Computed values

Q: What does GGA-PBEsol give for 1L-Ga₂O₃ (α-In₂Se₃ type) (form with metal octahedra and the middle anion centred, AbCaB, on the FE cell) (remark: not checked against measurements)?
A: The energy relative to the polar form is 98.15 meV per 5-atom cell.

Task: estimate the LDA result for an α-In2Se3-type monolayer of In2SeTe2 (Se-In-Te-In-Te from the bottom) (the polar form is the one with its fourfold metal below, in the reversed form with its fourfold metal above, on the polar form's lattice) (remark: not checked against measurements; the gap closes away from the polar form, so it's sensitive to the k-mesh).
Answer: energy relative to the polar form 18.90 meV per 5-atom cell

Q: What does LDA give for an α-In2Se3-type monolayer of In2S3 (at +1% biaxial strain, in a form with sixfold metals and the middle anion off-centre, on the polar form's lattice) (remark: not checked against measurements)?
A: The energy relative to the polar form is -20.77 meV per 5-atom cell.

Task: estimate the r2SCAN+rVV10 result for an α-In2Se3-type monolayer of Al2O3 (in a form that is polar, but stacked as AbBaC, on the polar form's lattice) (remark: not checked against measurements).
Answer: energy relative to the polar form 6.37 meV per 5-atom cell

Q: What does GGA-PBEsol give for α-In₂Se₃-type monolayer In₂SSe₂ (Se-In-S-In-Se, bottom to top) (in a form that is polar, but stacked as AbBaC, on its own relaxed lattice) (remark: not checked against measurements)?
A: The energy relative to the polar form is 9.95 meV per 5-atom cell.

Task: estimate the r²SCAN result for 1L-In₂O₃ (α-In₂Se₃ type) (in a form with sixfold metals and the middle anion centred (AbCaB), on its own relaxed lattice) (remark: not checked against measurements).
Answer: energy relative to the polar form -352.08 meV per 5-atom cell

Task: estimate the r²SCAN result for single-layer α-In₂Se₃-structured Ga₂Se₂Te with atomic planes Se/Ga/Se/Ga/Te from the bottom up (AbBaC-stacked and polar, not strained to the reference, which is the polar form with its tetrahedral metal below) (remark: not checked against measurements; the gap closes away from the polar form, so it's sensitive to the k-mesh).
Answer: energy relative to the polar form 11.03 meV per 5-atom cell

Task: estimate the r²SCAN result for single-layer α-In₂Se₃-structured Ga₂S₂Se with atomic planes S/Ga/S/Ga/Se from the bottom up (reversed form, fourfold metal above, in the cell of the polar form with fourfold metal below) (remark: not checked against measurements).
Answer: energy relative to the polar form 28.00 meV per 5-atom cell and electrostatic potential step (vacuum above minus below) 1.690 V

Task: estimate the r²SCAN result for an α-In₂Se₃-type monolayer of GaInTe₃ (Te-Ga-Te-In-Te from the bottom) (reversed polarity, variable cell, referenced to the polar form with the fourfold metal below) (remark: not checked against measurements; the gap closes away from the polar form, so it's sensitive to the k-mesh).
Answer: energy relative to the polar form 380.44 meV per 5-atom cell

Task: estimate the r2SCAN+rVV10 result for single-layer α-In₂Se₃-structured Al₂S₂Se with atomic planes S/Al/S/Al/Se from the bottom up (reversed polarity, variable cell, referenced to the polar form with the fourfold metal below) (remark: not checked against measurements).
Answer: energy relative to the polar form 58.60 meV per 5-atom cell